compound & symmetry & system & functional & calculated smallest valence-to-conduction band gap at the same k-point [eV] \\
\hline
cubic Ca$_{6}$SnO$_{8}$ & Fm$\bar{3}$m & pressure: 3 GPa & TPSSh & 4.564 \\
RbLiCd3O4 & Cm & +1% uniaxial strain along [010], other dimensions held & GW (G0W0 from HSE06) & 2.303 \\